Simulation summary

Task: estimate the DFT-r2SCAN result for the (103) surface of Nb2Fe (I4/mmm).
Answer: E_surf 2.31 J/m²

Q: What does DFT-r2SCAN give for the (01-12) surface of berlinite (AlPO4) (P3121)?
A: The E_surf is 0.97 J/m².

Task: estimate the DFT-r2SCAN result for the (210) surface of Cs4Bi3O2F15 (Pmm2) (remark: perhaps lowered by a distortion).
Answer: E_surf 0.06 J/m²

Task: estimate the DFT-r2SCAN result for the (21-34) facet of CaMgTe2 (R-3m).
Answer: E_surf 0.45 J/m²

Task: estimate the DFT-r2SCAN result for the (321) facet of B3Ca4LiN6 (Im-3m) (remark: may be polar).
Answer: E_surf 1.36 J/m²

Q: What does DFT-r2SCAN give for the (101) facet of CaCs3InSn3 (Pnma) (remark: may be polar)?
A: The E_surf is 0.25 J/m².

Q: What does DFT-r2SCAN give for the (100) facet of BiCoPb9Pd10Zr10 (Pmm2)?
A: The E_surf is 1.43 J/m².

Task: estimate the DFT-PBEsol result for the (112) facet of GeNiV (Pnma) (spin polarization neglected).
Answer: E_surf 2.00 J/m²

Q: What does DFT-r2SCAN give for the (10-13) facet of Eu2LuS3 (P-3m1)?
A: The E_surf is 0.72 J/m².

Task: estimate the DFT-r2SCAN result for the (110) surface of NaLi7I8 (Fm-3m).
Answer: E_surf 0.16 J/m²

Task: estimate the DFT-r2SCAN result for the (110) facet of As2Cu (P21/c).
Answer: E_surf 0.58 J/m²

Q: What does DFT-r2SCAN give for the (11-23) facet of CaCO3 (calcium carbonate) (P63/mmc) (remark: perhaps lowered by a distortion)?
A: The E_surf is 0.52 J/m².
Experiment gives CaCO3 (R-3c) a surface energy of 0.23 J/m² (single crystal, 298 K).